We ran HSEsol+SOC on NbCuSn (#62) and found that its electronic density of states near the Fermi level (within about 0.4 eV) is 0.195 states/eV per atom.

When Rh substituting for Pt in orthorhombic PtSi (Pnma) (6.25% Rh) is calculated with HSE06, the electronic density of states near the Fermi level (within about 0.4 eV) is 0.202 states/eV per atom.

When Ag5Al3 (#107) is calculated with HISS, the electronic density of states near the Fermi level (within about 0.4 eV) is 0.197 states/eV per atom.

We ran PBEsol on lithium at the gold position (LiAu) (site 2 of 3) in Pd2Au5Zn (#55) (Li doping level: 5%) and found that its electronic density of states near the Fermi level (within about 0.4 eV) is 0.280 states/eV per atom.

We ran r2SCAN on a neutral tin-on-bismuth antisite (SnBi) in La3Sn4Bi (#140) (cell size N_atoms = 32) and found that its electronic density of states near the Fermi level (within about 0.4 eV) is 0.519 states/eV per atom.

When cadmium at the silver position (CdAg) (9-fold site) in CaAg4Al6 (#187) (on 1 of 12 sublattice sites) is calculated with HSE03, the electronic density of states near the Fermi level (within about 0.4 eV) is 0.266 states/eV per atom.

We ran HSE03 on 211 MAX phase Ti2AlC and found that its electronic density of states near the Fermi level (within about 0.4 eV) is 0.294 states/eV per atom.

We ran PBEsol on a neutral aluminum vacancy (VAl) (site 1 of 5) in Y2CuAl7 (#99) (cell size N_atoms = 30) and found that its electronic density of states near the Fermi level (within about 0.4 eV) is 0.340 states/eV per atom.

We ran r²SCAN+D3(BJ) on nitrogen at the carbon position (NC) in Nb2CSe2 (#164) (N doping level: 11.1%) (remark: doubtful: the cells may differ in a second way, such as a distortion that only some of them made, so their differences needn't come from the stated change) and found that its electronic density of states near the Fermi level (within about 0.4 eV) is 0.239 states/eV per atom.

We ran r2SCAN on a neutral Zr vacancy (site 1 of 2) in MgZr3Pd12 (P4/mmm) (32-atom cell) and found that its electronic density of states near the Fermi level (within about 0.4 eV) is 0.679 states/eV per atom.

We ran BEEF-vdW on a neutral native indium interstitial (In(i)) in Zr4InN3 (#194) (cell size N_atoms = 48) and found that its electronic density of states near the Fermi level (within about 0.4 eV) is 0.336 states/eV per atom.

When a neutral cobalt-on-nickel antisite (CoNi) in Y2CoNiB2N2 (#115) (cell size N_atoms = 32) is calculated with LDA, the electronic density of states near the Fermi level (within about 0.4 eV) is 0.288 states/eV per atom.

We ran PBEsol on gallium at the aluminum position (GaAl) (next to 11 Al and 1 Ni) in NiAl8 (#139) (on 1 of 24 sublattice sites) and found that its electronic density of states near the Fermi level (within about 0.4 eV) is 0.415 states/eV per atom.

We ran rVV10 on Hf substituting for U in UNi2In (Fm-3m) (1 in 8) and found that its electronic density of states near the Fermi level (within about 0.4 eV) is 1.485 states/eV per atom.

When Ga6N2As3Sb (Pmm2) is calculated with PBEsol, the electronic density of states near the Fermi level (within about 0.4 eV) is 0.096 states/eV per atom, the shear modulus (VRH average) is 45.18 GPa, the VRH-averaged elastic modulus E is 114.6 GPa, the highest Γ-point phonon frequency of the simulation cell is 577.1 cm^-1, the Hill-averaged Poisson ratio is 0.269 and the isotropic aggregate VP is 4.963 km/s.

When Sr4Ag6AlGaSn8 (#121) is calculated with PBEsol (remark: doubtful), the electronic density of states near the Fermi level (within about 0.4 eV) is 0.271 states/eV per atom.

We ran r²SCAN+rVV10 on Mn6Co2Al7Ge (#107) (middle pair) and found that its electronic density of states near the Fermi level (within about 0.4 eV) is 0.445 states/eV per atom, its spin polarization near the Fermi level is -25.37 %, its net μ_spin per cell is 31.75 μB and its largest atomic spin magnetic moment is 2.979 μB.

We ran PBEsol on a neutral iridium-on-ytterbium antisite (IrYb) in C15 YbIr2 (cell size N_atoms = 24) and found that its electronic density of states near the Fermi level (within about 0.4 eV) is 1.002 states/eV per atom.

When Sb substituting for Si in MgLaRhSi2 (I-4m2) (1 in 10) is calculated with HSE06, the electronic density of states near the Fermi level (within about 0.4 eV) is 0.305 states/eV per atom.

When Ti4CoBi2 (#140) is calculated with HSEsol, the electronic density of states near the Fermi level (within about 0.4 eV) is 0.524 states/eV per atom.

We ran PBEsol on CaLa3Te4 (#65) and found that its electronic density of states near the Fermi level (within about 0.4 eV) is 0.605 states/eV per atom.

We ran LDA on Y6Te3Se2 (#12) and found that its electronic density of states near the Fermi level (within about 0.4 eV) is 0.636 states/eV per atom.

When a neutral phosphorus-on-aluminum antisite (PAl) (site 2 of 3) in GaAl3PSb3 (#160) (cell size N_atoms = 32) is calculated with N12, the electronic density of states near the Fermi level (within about 0.4 eV) is 0.113 states/eV per atom.

We ran r2SCAN on Mn4Fe2GeSi (P-4m2) and found that its electronic density of states near the Fermi level (within about 0.4 eV) is 0.915 states/eV per atom, its spin polarization near the Fermi level is -9.99 % and its largest atomic spin magnetic moment is 2.751 μB.